DFT results

LiRbTe2Zn [I-4m2]; HSE06 hybrid DFT; calculated band gap 2.38 eV
CdHgSe4Zn2 [Pm], substitutional Cu on the Hg site (CuHg), 1 in every 4 substituted; r2SCAN meta-GGA; a 6.874 angstrom; lattice parameter b 4.113 angstrom; unit-cell edge length c 7.134 angstrom; mean distance between the dopant and its 4 nearest neighbours 2.403 angstrom; lattice volume change on a per-atom basis -2.376 %